{"compound": "Ba3 Cu2 O5", "space_group": "Immm, orthorhombic", "system": "(114) surface, outermost layer Cu, subsurface BaO", "method": "r2SCAN meta-GGA", "surface energy σ [J/m^2]": 0.82}
{"compound": "Sr2PtHfO6", "space_group": "P21/c", "system": "(001) surface, ending in Sr2O2 over 2 O, from the bulk band edges", "method": "HSE06 hybrid DFT", "conduction band minimum below the vacuum level [eV]": 0.60}
{"compound": "Ca2 Ga2 Zn15", "space_group": "R-3m, rhombohedral", "system": "dilute Al impurity", "method": "r2SCAN meta-GGA", "remark": "it replaces Ga; with a chemical potential of -0.25 eV for the replaced atom", "heat of solution ΔH_sol from the pure element [eV]": -0.27}
{"compound": "As2 B1 Rb3", "space_group": "C2/c, monoclinic", "system": "(11-1) surface, outermost layer Rb, subsurface As", "method": "r2SCAN+rVV10", "half the trace of the surface stress tensor (tensile positive) [N/m]": 0.2}
{"compound": "Cu2 Mg1 S4 Si1", "space_group": "I-42m, tetragonal", "system": "Cu-site vacancy (VCu)", "method": "HSE06 hybrid DFT", "(0/1−) defect level above the top of the valence band [eV]": 0.22, "(0/1−) defect level below the bottom of the conduction band [eV]": 2.75}
{"compound": "Cs2 O12 Sr1 V4", "space_group": "P4/mmm, tetragonal", "system": "(100) surface, outermost layer half a layer of CsSr, subsurface 4 O", "method": "r2SCAN meta-GGA", "outward relaxation of surface Sr atoms relative to the slab center [angstrom]": -0.42, "outward relaxation of surface Cs atoms relative to the slab center [angstrom]": -0.47}
{"compound": "Au2 O4 Sr1", "space_group": "I41/a, tetragonal", "system": "(110) surface, outermost layer half a layer of Au, subsurface O, from the bulk band edges", "method": "HSE06 hybrid DFT", "conduction band minimum below the vacuum level [eV]": 4.20}
{"compound": "β-GaAlO3", "system": "substitutional Mg impurity at the Ga site (MgGa)", "method": "HSE06 hybrid DFT", "remark": "further charges may be stable", "photoluminescence linewidth at 300 K for recombination of a conduction-band electron with the defect in charge state 0 [eV]": 0.78}
{"compound": "Ca19 In8 N7", "space_group": "Fm-3m, cubic", "method": "r2SCAN meta-GGA", "E_form [eV/atom]": -0.84}
{"compound": "V5MoFe2", "space_group": "I4/mmm", "system": "(001) surface, ending in 4 V over VMoFe2", "method": "r2SCAN meta-GGA", "E_vac − EF [eV]": 3.62}
{"compound": "monoclinic hafnium(IV) oxide", "system": "H-La pair (H_i–La_Hf)", "method": "r2SCAN meta-GGA", "metastable (0/1−) defect level above the top of the valence band [eV]": 4.72, "metastable (1−/2−) defect level above the top of the valence band [eV]": 1.98}
{"compound": "Ge1 Ni2 Sr1", "space_group": "P63/mmc, hexagonal", "system": "(0001) surface, outermost layer Sr, subsurface Ni and, on the other side, outermost layer Ni, subsurface Ge", "method": "r2SCAN meta-GGA", "mean specific surface energy [J/m^2]": 1.07, "mean direction-averaged surface stress (tensile positive) [N/m]": 0.2}
{"compound": "calcite-type indium(III) borate", "space_group": "R-3c, rhombohedral", "system": "O-site vacancy (VO)", "method": "HSE06 hybrid DFT", "(2+/0) defect level above the top of the valence band [eV]": 2.86, "(2+/0) defect level below the bottom of the conduction band [eV]": 1.85}
{"compound": "rhombohedral CuTi2S4", "system": "(10-11) surface, outermost layer Ti, subsurface 2 S and, on the other side, outermost layer Ti, subsurface Ti and 2 S", "method": "r2SCAN meta-GGA", "mean specific surface energy [J/m^2]": 0.85, "mean direction-averaged surface stress (tensile positive) [N/m]": -0.6}
{"compound": "Na3As", "space_group": "P63/mmc", "system": "S on As's site, in the growth that favours it most", "method": "r2SCAN with HSE06 band edges", "remark": "further charges may be stable", "E_form at the VBM (q = +1) [eV]": -0.53, "E_form at the VBM (q = 0) [eV]": 0.20}
{"compound": "beta-cobaltous sulfate", "system": "(100) surface, outermost layer half a layer of Co, subsurface 3 O, from the bulk band edges", "method": "r2SCAN+U", "E_vac − E_VBM [eV]": 7.76}